r2SCAN run on Al4ErSr in P6/mmm finished: formation energy = -0.37 eV per atom
r2SCAN run on Hf2S6TiTl in P-62m finished: formation energy = -1.54 eV per atom
r2SCAN run on Ba2HPt2 in Pmmn finished: formation energy = -0.80 eV per atom
r2SCAN+rVV10 run on GeI2Y2 in R3m finished: formation energy = -1.33 eV per atom
r2SCAN run on CuNb2PS2 in P-6m2 finished: formation energy = -1.01 eV per atom
r2SCAN run on Ta4SiSb2 in I4/mcm finished: formation energy = -0.35 eV per atom
r2SCAN run on lithium sodium carbonate in C2/m finished: formation energy = -1.93 eV per atom
r2SCAN run on B4CO4 in I-4 finished: formation energy = -1.84 eV per atom